Computed values

Crystal	Symmetry	Case	Theory	Remark	Result
tetragonal CrNiN2(110) surface	I-42d	7.6 Å thick	GGA-PBEsol	-	specific surface energy 1.5 J m-2
tetragonal Y2ScAlN4	I-4	-	GGA-PBEsol	-	elastic stiffness coefficient c13 130.4 GPa; elastic stiffness coefficient c33 147.3 GPa; elastic stiffness coefficient c44 68.77 GPa; Poisson's ratio (Hill) 0.380
tetragonal BaTiPt	P4/nmm	substitutional Au on the Pt site, sublattice concentration 1/8	DFT-LDA	doubtful: it includes the strain energy of another functional's geometry	substitution energy 1.0 eV
WMo2Ge6	Fmmm	(001) surface, 14.0 Å film	r2SCAN meta-GGA	-	specific surface energy 1.8 J m-2
rhombohedral Ga3Al4P6As	R3m	neutral Ga vacancy (next to 3 As and 1 P), calculated in a cell of 56 atoms	GGA-PBEsol	doubtful: the moment doesn't fit the electron count, so bands are partly filled on this k-mesh	cell spin magnetic moment 0.778 μB; maximum local spin moment 0.223 μB
In2Ga4Te5Se	-	neutral Se-on-Te antisite defect (site 5 of 5) in a sheet, calculated in a cell of 36 atoms	HSE06 hybrid DFT	doubtful	E_vac − E_CBM 3.4 eV
orthorhombic Ti5Nb(110) surface	Amm2	7.8 Å thick	r²SCAN+SOC	-	N(E) within ~0.2 eV of EF 1.226 states/eV per atom
trigonal PdPt2NiGe2(11-20) surface	P3m1	8.0 Å thick	HSE06 hybrid DFT	-	theoretical band gap 0.0 eV